Calculated properties

Task: estimate the LAK on r2SCAN geometries result for tungsten-doped SnO2 (space group P42/mnm) with 4.17% of the tin substituted (1.1×10²¹ dopant atoms/cm³) (periodically repeated neutral dopants, lattice constants fixed at the undoped r2SCAN values, no SOC) (remark: not checked against measurements; dopant states pin the Fermi level, so the carrier count is an estimate).
Answer: mean energy of the minority-spin W d level in the conduction band (above the valence band edge) 4.33 eV, bottom of the minority-spin W d level in the conduction band (above the valence band edge) 4.04 eV, top of the minority-spin W d level in the conduction band (above the valence band edge) 4.73 eV, occupation of the minority-spin W d state in the CB 0.0 % and share on W of the minority-spin W d level in the conduction band 66 %

Task: estimate the r²SCAN result for tungsten-doped SnO2 (space group P42/mnm) with 6.25% of the tin substituted (1.7×10²¹ dopant atoms/cm³) (periodically repeated neutral dopants, lattice constants fixed at the undoped r2SCAN values, no SOC) (remark: not checked against measurements; dopant states pin the Fermi level, so the carrier count is an estimate).
Answer: mean energy of the minority-spin W d level in the conduction band (above the valence band edge) 4.13 eV, bottom of the minority-spin W d level in the conduction band (above the valence band edge) 3.68 eV, top of the minority-spin W d level in the conduction band (above the valence band edge) 4.51 eV, occupation of the minority-spin W d state in the CB 0.0 % and share on W of the minority-spin W d level in the conduction band 64 %

Q: What does r²SCAN give for SnO2 (P42/mnm) with W on 3.12% of the Sn sites (8.6×10²⁰ cm⁻³) (periodic array of neutral dopants, at the undoped r2SCAN lattice, no spin-orbit coupling) (remark: not checked against measurements)?
A: The mean energy of the minority-spin W d level in the conduction band (above the valence band edge) is 3.57 eV, the bottom of the minority-spin W d level in the conduction band (above the valence band edge) is 3.27 eV, the top of the minority-spin W d level in the conduction band (above the valence band edge) is 3.89 eV, the occupation of the minority-spin W d state in the CB is 0.0 % and the share on W of the minority-spin W d level in the conduction band is 63 %.

Task: estimate the LAK on r2SCAN geometries result for β-Ga2O3 (C2/m) with W on 1.67% of the Ga sites (6.3×10²⁰ cm⁻³) (periodic array of neutral dopants, site beside 6 O, at the undoped r2SCAN lattice, site symmetry m, no spin-orbit coupling) (remark: not checked against measurements; dopant states pin the Fermi level, so the carrier count is an estimate).
Answer: mean energy of the minority-spin W d level in the conduction band (above the valence band edge) 6.49 eV, bottom of the minority-spin W d level in the conduction band (above the valence band edge) 6.12 eV, top of the minority-spin W d level in the conduction band (above the valence band edge) 6.82 eV, occupation of the minority-spin W d state in the CB 0.0 % and share on W of the minority-spin W d level in the conduction band 42 %

Q: What does HSE06 on r2SCAN geometries give for In2O3 in the Ia-3 structure with 3.12% substitution of In by W (9.5×10²⁰ cm⁻³) (neutral impurity under periodic boundary conditions, site surrounded by 6 O, site-symmetry group 2, cell held at the undoped r2SCAN lattice, without spin-orbit coupling) (remark: not checked against measurements; another form is close in energy, and other methods may prefer it)?
A: The mean energy of the minority-spin W d level in the conduction band (above the valence band edge) is 5.96 eV, the bottom of the minority-spin W d level in the conduction band (above the valence band edge) is 5.85 eV, the top of the minority-spin W d level in the conduction band (above the valence band edge) is 6.09 eV, the occupation of the minority-spin W d state in the CB is 0.0 % and the share on W of the minority-spin W d level in the conduction band is 51 %.